Calculated properties

Compound  Symmetry  System  Theory  Remark  Result
Na2TaNbO6  Pmm2  1 + 1 superlattice  GW (G₀W₀@PBE)  -  calculated band gap 3.56 eV
trigonal MoWTe<sub>2</sub>Se<sub>2</sub>  No. 156  1:1 superlattice  rev-vdW-DF2  -  heat of formation -0.34 eV atom⁻¹
PdIr  P-3m1  2 + 2 superlattice  MS2  -  electronic density of states near the Fermi level (within about 0.4 eV) 1.412 states/eV per atom
tetragonal yttrium tantalate  No. 119  -  DFT (PBEsol)  -  hole effective mass m<sub>h</sub>* harmonically averaged over directions 2.885 m0
rhombohedral InSc<sub>2</sub>AlO<sub>6</sub>  No. 146  -  MACE-MPA-0 (machine-learned potential)  -  volume per atom 11.4 Å³ per atom
Cd<sub>2</sub>PCl  -  freestanding sheet  DFT (LDA)  doubtful  work function Φ 4.91 eV
GeSb2Te4  -  sheet  rev-vdW-DF2  doubtful  ionization energy 4.74 eV
orthorhombic TiMo<sub>2</sub>RuCN  No. 44  1:1 superlattice  PET-OMAD-S (machine-learned potential)  -  heat of formation -0.37 eV atom⁻¹
K2SnGeSb2  P3m1  1 + 1 superlattice  DFT (PBEsol)  -  heat of formation -0.28 eV atom⁻¹
AlAg  P4/mmm  1 + 1 superlattice  PBEsol+SOC  -  electronic density of states near the Fermi level (within about 0.4 eV) 0.371 states/eV per atom
Ru2SiP  Pmc21  -  DFT (PBEsol)  -  electronic density of states near the Fermi level (within about 0.4 eV) 0.409 states/eV per atom
Pt2NiPdGe4  P21  2 + 2 superlattice  DFT (PBE)  -  electronic density of states near the Fermi level (within about 0.4 eV) 0.350 states/eV per atom
PtSSe  -  freestanding sheet, 2L, parallel, top-layer Se over bottom-layer Pt  DFT (LDA)  doubtful  ionization energy 6.28 eV
iron(II) iodide  -  freestanding sheet  DFT (r2SCAN)  doubtful: it includes the strain energy of another functional's geometry  heat of formation -0.42 eV atom⁻¹
Mn2Ni2SeSTe2  P3m1, no. 156  superlattice with a 1 + 1 repeat  AM05  -  electronic density of states near the Fermi level (within about 0.4 eV) 0.646 states/eV per atom; spin polarization near E<sub>F</sub> 6.40 %; maximum spin magnetic moment on a single atom 3.352 μ_B
orthorhombic silicon diselenide  No. 72  -  DFT (r2SCAN)  -  CBM effective mass 0.56 m0
Al2Ga2SbAs3  P3m1  2 + 2 superlattice  PET-MAD-S 1.6 (machine-learned potential)  -  volume per atom 24.3 Å³ per atom
hexagonal tungsten sulfoselenide  No. 187  2:2 superlattice  rev-vdW-DF2  -  volume per atom 19.4 Å³ per atom
tetragonal HfCo<sub>2</sub>Ge  No. 123  -  DFT (LDA)  -  heat of formation -0.38 eV atom⁻¹
orthorhombic ordered PdGe<sub>0.5</sub>Si<sub>0.5</sub>  No. 31  -  DFT (PBEsol)  doubtful: it includes the strain energy of another functional's geometry  heat of formation -0.51 eV atom⁻¹
Co2Ni2CuPd  P3m1  1 + 1 superlattice  PET-OMat-S (machine-learned potential)  -  VRH shear modulus G 78.68 GPa; Hill-averaged Young's modulus 205.4 GPa; C11 311.2 GPa; C12 127.2 GPa; C13 97.53 GPa; C33 315.9 GPa
B<sub>2</sub>CTe  -  freestanding sheet, bilayer, one layer rotated by 180°, B directly above Te  DFT (PBEsol)  -  electronic density of states near the Fermi level (within about 0.2 eV) 0.232 states/eV per atom
Eu4SeSTe2  P4/mmm  1 + 1 superlattice  LDA (VWN)  -  electronic density of states near the Fermi level (within about 0.4 eV) 0.893 states/eV per atom; spin polarization near E<sub>F</sub> 79.86 %; maximum spin magnetic moment on a single atom 6.790 μ_B
tetragonal FeCoPt  No. 107  -  MACE-MPA-0 (machine-learned potential)  -  VRH shear modulus G 82.93 GPa; Hill-averaged Young's modulus 218.1 GPa; C11 346.2 GPa; C12 77.46 GPa; C13 168.2 GPa; C33 249.2 GPa
MgCl2  -  sheet  HSEsol  -  calculated band gap 7.38 eV
tetragonal ordered GaAs<sub>0.5</sub>P<sub>0.5</sub>  No. 115  3:3 superlattice  PET-OMAD-S (machine-learned potential)  -  volume per atom 21.4 Å³ per atom
orthorhombic CsGeI<sub>2</sub>Br  No. 47  -  HSE06@PBE  -  calculated band gap 1.96 eV
trigonal MnCdPI  No. 156  -  DFT (PBE)  -  heat of formation -0.06 eV atom⁻¹
Zr2S2SeTe  Cm  -  rev-vdW-DF2  -  volume per atom 25.2 Å³ per atom
orthorhombic La<sub>3</sub>Lu  No. 44  -  MACE-MPA-0 (machine-learned potential)  -  bulk modulus K 32 GPa
indium monosulfide  -  freestanding sheet, bilayer, parallel stacking, S over S  HSE06@PBE  -  ionization energy 6.69 eV
hexagonal ZrClF  No. 194  -  SCAN  -  calculated band gap 0.00 eV